First-principles data

According to DFT (PBE), hexagonal close-packed osmium (at 4.5 GPa) has a resistivity times mean free path, ρλ (in the basal plane) of 6.428 10⁻¹⁶ Ω m² and a resistivity times mean free path, ρλ (along c) of 4.352 10⁻¹⁶ Ω m².